formula & case & theory & remark & Zr 3d core-level binding-energy shift relative to the mean line inside the defect-free orthorhombic Hf0.5Zr0.5O2 [eV] \\
\hline
orthorhombic Hf0.5Zr0.5O2(100) on amorphous SiO2 & Zr atom (bonded to 6 O at 2.04 to 2.43 Å and 1 Zr at 3.28 Å; 2.0 Å from the defect's centre; 4.2 Å into the orthorhombic Hf0.5Zr0.5O2 from the interface) at an O vacancy (charge -2; 5.9 Å into the orthorhombic Hf0.5Zr0.5O2 from the interface) in a stack & HSE06 ΔSCF & atoms' shifts narrowly missed their lab check; one small model of the interface; the alloy is an ordered stand-in & -2.55 \\